| crystal | space group | method | remark | E_form [eV atom⁻¹] |
|---|---|---|---|---|
| CSi2O6 | C222 | PBE | doubtful: it includes the strain energy of another functional's geometry | -2.08 |
| Ba2AsTaO6 | P4/mmm | r2SCAN | - | -2.71 |
| In3AlNAs3 | P3m1 | PBE+D3 | - | -0.18 |
| BaMnSb2 | I4/mmm | PBE | not the ground state | -0.45 |
| Hf2Zr2C3N | R-3m | optB88-vdW | - | -1.39 |
| NaGaSe2 | P-6m2 | LAK | doubtful: it includes the strain energy of another functional's geometry | -0.32 |
| PbSi3CGe3 | Pmm2 | PBE | - | 0.35 |
| MoGe | P213 | PBEsol | - | -0.20 |
| As4NI | P3m1 | LDA | - | 0.22 |
| Tm2FeSi2 | C2/m | PBE | - | -0.73 |
| PbHgSSe | R3m | PBEsol | - | -0.20 |
| Zr2Pb4C3Ge3 | P3m1 | LDA | doubtful: it includes the strain energy of another functional's geometry | 0.65 |
| Ga2TeS | R-3m | PET-OMat-S (machine-learned potential) | - | -0.23 |
| Sr2BiNbO6 | Pmm2 | PBE | - | -2.40 |
| Ba2BeO3 | Cmce | MACE-MPA-0 (machine-learned potential) | - | -2.67 |
| PdCo2 | C2/m | PBE | - | 0.08 |
| InGa3PAs3 | Pmm2 | PBE | - | -0.32 |
| In2Ag3Sn2 | C2/m | LDA | - | 0.05 |
| SnGe2Si2 | Cm | MACE-MPA-0 (machine-learned potential) | - | 0.07 |
| Mg10GaBi | C2 | PBE | - | -0.04 |
| In2TeSe | P63mc | LDA | - | -0.36 |
| Ca4BiAs | I4mm | WC | doubtful: it includes the strain energy of another functional's geometry | -0.88 |
| HfGe3O8 | Cm | r2SCAN | doubtful: it includes the strain energy of another functional's geometry | -2.19 |
| BaAl2HfO6 | P4/mmm | LAK | doubtful: it includes the strain energy of another functional's geometry | -3.13 |